Calculated properties

Formula	Theory	Remark	Common logarithm of an upper bound on the high-pressure-limit rate constant in s⁻¹ at 200 °C	Common logarithm of an upper bound on the high-pressure-limit rate constant in s⁻¹ at 300 °C	Common logarithm of an upper bound on the high-pressure-limit rate constant in s⁻¹ at 400 °C
the gas-phase reaction LaCp3(SMe2) → LaCp3 + Me2S	a collision-limit estimate on CCSD(T)//PBE0-D3(BJ)	not checked against measurements	10.2	11.6	12.5
the gas-phase reaction SnMe3(OPh) → SnMe3 + OPh	a collision-limit estimate on ωB97M-V//PBE0-D3(BJ)	not checked against measurements	-13.2	-7.5	-3.6
gas-phase reaction CoCl2(NH3) → CoCl2 + NH3	a collision-limit estimate on ωB97M-V//PBE0-D3(BJ)	not checked against measurements	4.7	6.6	8.0
gas-phase reaction GaCp3 → GaCp2 + Cp	a collision-limit estimate on ωB97M(2)//PBE0-D3(BJ)	not checked against measurements; a species has a lower, rearranged form	-7.6	-2.6	0.9